Computed values

Formula & Symmetry & Functional & Heat of formation [eV atom⁻¹] \\
\hline
CoFe2Pt2Ru3 & Pmm2, No. 25 & PET-OMat-S (machine-learned potential) & 0.05 \\